DFT results

Q: What does mBEEF give for Sn3Ge3Si (Cm) (remark: doubtful: it includes the strain energy of another functional's geometry)?
A: The formation energy is 0.1 eV/atom.

Q: What does HSE06+D3(BJ) give for a two-dimensional (2D) nanosheet of HfPtS4 (C2/m) (1-layer) (remark: doubtful: it includes the strain energy of another functional's geometry)?
A: The formation energy is -1.0 eV/atom.

Q: What does r²SCAN give for RbCdGeAs2 (P-1)?
A: The formation energy is -0.4 eV/atom.

Q: What does PET-OMat-S (machine-learned potential) give for Sn2Ge2Si9C (Cm)?
A: The formation energy is 0.2 eV/atom.

Task: estimate the HSE06 result for Ba2ZnBi2 (Ibam).
Answer: formation energy -0.9 eV/atom

Q: What does vdW-DF give for palmierite-type K2PbMo2O8 (remark: doubtful: it includes the strain energy of another functional's geometry)?
A: The formation energy is -2.2 eV/atom.

Q: What does r²SCAN give for HfZrMoZn (P4mm)?
A: The formation energy is -0.2 eV/atom.

Q: What does WC give for hexagonal perovskite Ba5Nb4O15 (remark: doubtful: it includes the strain energy of another functional's geometry)?
A: The formation energy is -3.0 eV/atom.

Q: What does r2SCAN+D3(BJ) give for Cu2AlBSe4 (I-4) (remark: doubtful: it includes the strain energy of another functional's geometry)?
A: The formation energy is -0.4 eV/atom.

Q: What does rVV10 give for a two-dimensional (2D) nanosheet of Nb2Sn3S6Se4 (Cm) (1-layer)?
A: The formation energy is -0.5 eV/atom.

Task: estimate the SOGGA result for Hf3Si2 (P4/mbm).
Answer: formation energy -0.9 eV/atom

Q: What does WC give for Cs6KNaS4 (I-42m)?
A: The formation energy is -1.2 eV/atom.

Task: estimate the GGA-PBEsol result for FeSeO (P21/c).
Answer: formation energy -0.6 eV/atom

Task: estimate the r²SCAN result for Ag2In3Sn2 (C2/m).
Answer: formation energy 0.1 eV/atom

Task: estimate the r²SCAN result for Sr4Al2InPbBi8 (Pmm2).
Answer: formation energy -0.4 eV/atom

Task: estimate the r²SCAN result for CaCoMnGe2 (I-4m2) (remark: doubtful: it includes the strain energy of another functional's geometry).
Answer: formation energy -0.4 eV/atom

Q: What does PET-OMAD-S+D3(BJ) (machine-learned potential) give for a sheet of Hf2ZrSnS8 (Pm) (1 layer)?
A: The formation energy is -1.3 eV/atom.

Task: estimate the GGA-PBEsol result for NaICl2 (P63/mmc).
Answer: formation energy -1.1 eV/atom

Task: estimate the r²SCAN result for Zn2CdHgAs8 (C222).
Answer: formation energy -0.1 eV/atom

Task: estimate the HSE06 result for Sc3Rh (Pnma) (remark: doubtful: it includes the strain energy of another functional's geometry).
Answer: formation energy -0.7 eV/atom

Task: estimate the r²SCAN result for BaMnWO6 (P312).
Answer: formation energy -2.5 eV/atom

Task: estimate the MACE-MPA-0 (machine-learned potential) result for Fe2Ge (I4/mmm).
Answer: formation energy 0.0 eV/atom

Q: What does SevenNet-l3i5 (machine-learned potential) give for In2GaAlAs4 (Amm2)?
A: The formation energy is -0.3 eV/atom.

Task: estimate the GGA-PBEsol result for WNi3 (P63/mmc).
Answer: formation energy -0.1 eV/atom

Task: estimate the WC result for Y3CuZn2 (P4/mmm) (remark: doubtful: it includes the strain energy of another functional's geometry).
Answer: formation energy -0.3 eV/atom

Task: estimate the rMS-RPBEl result for Ga3AlP2Sb2 (P3m1) (remark: doubtful: it includes the strain energy of another functional's geometry).
Answer: formation energy -0.2 eV/atom

Task: estimate the SevenNet-0 (machine-learned potential) result for HfZr5Sn2Ge (Amm2).
Answer: formation energy -0.6 eV/atom

Q: What does r2SCAN+SOC give for LaPdGe2 (Cmcm) (remark: doubtful: it includes the strain energy of another functional's geometry)?
A: The formation energy is -0.9 eV/atom.

Q: What does LDA give for CsRb2MgBr5 (Immm) (remark: doubtful: it includes the strain energy of another functional's geometry)?
A: The formation energy is -1.9 eV/atom.

Task: estimate the HSE06 result for Zn2PAs3 (Cmc21) (remark: doubtful: it includes the strain energy of another functional's geometry).
Answer: formation energy -0.1 eV/atom

Task: estimate the GGA-PBEsol result for LiSrBi (Pnma).
Answer: formation energy -0.9 eV/atom

Q: What does BEEF-vdW give for Ti4Ir2Co (R-3m) (remark: doubtful: it includes the strain energy of another functional's geometry)?
A: The formation energy is -0.6 eV/atom.